Calculated properties

formula & symmetry & case & functional & remark & surface energy γ [J m-2] \\
\hline
tetragonal FeBiO4 (iron bismuth oxide) & I41md & (110) slab, slab thickness = 7.3 Å & DFT-HSE06 & doubtful: it includes the strain energy of another functional's geometry & 0.6 \\
orthorhombic intermetallic Ba6Mg2In & Fmmm & (100) slab, slab thickness = 9.1 Å & DFT-r2SCAN & - & 0.4 \\
monoclinic Y2Cu2O5 (yttrium copper oxide) & C2/m & (100) slab, slab thickness = 11.5 Å & MACE-MPA-0 (machine-learned potential) & - & 0.6 \\
monoclinic ordered In0.6Ga0.4As & C2 & (100) slab, slab thickness = 14.0 Å & DFT-PBEsol & - & 0.9 \\
MgGeN2 & I-42d & (110) surface, 10.0 Å film & PET-OMAD-S (machine-learned potential) & - & 1.8 \\
MgHf5N6 & C2/m & (010) surface, 9.5 Å film & DFT-r2SCAN & - & 3.3 \\
monoclinic BeTlCl3 (beryllium thallium chloride) & C2/m & (110) slab, slab thickness = 13.6 Å & DFT-HSE06 & - & 0.1 \\
hexagonal Sc3GaO (scandium gallium oxide) & P63/mmc & (10-10) slab, slab thickness = 15.8 Å & DFT-HSE06 & doubtful: it includes the strain energy of another functional's geometry & 1.3 \\
rhombohedral BaSrNCl & R3m & (11-20) slab, slab thickness = 7.9 Å & optB88-vdW & doubtful: it includes the strain energy of another functional's geometry & 0.7 \\
orthorhombic CoGeTe & Pbca & (001) slab, slab thickness = 11.0 Å & DFT-PBEsol & - & 0.9 \\
Zr2SbP & P63/mmc & (11-20) surface, 9.5 Å film & DFT-HSE06 & doubtful: it includes the strain energy of another functional's geometry & 1.6 \\
hexagonal intermetallic Mg2MnNi3 & P63/mmc & (10-10) slab, slab thickness = 12.7 Å & PET-OMat-S (machine-learned potential) & - & 1.6 \\
tetragonal ordered NbW0.2Mo0.8 & P4/mmm & (101) slab, slab thickness = 9.4 Å & PET-OMAD-S (machine-learned potential) & - & 3.2 \\
MgZnTe2 & I-42d & (110) surface, 6.7 Å film & DFT-PBEsol & - & 0.4 \\
tetragonal Mg2ZnO3 (magnesium zinc oxide) & P4/nmm & (100) slab, slab thickness = 9.0 Å & MS1 & doubtful: it includes the strain energy of another functional's geometry & 2.0 \\
monoclinic La3Ni4Si2 (lanthanum nickel silicide) & C2/m & (010) slab, slab thickness = 4.0 Å & r²SCAN+rVV10 & - & 1.4 \\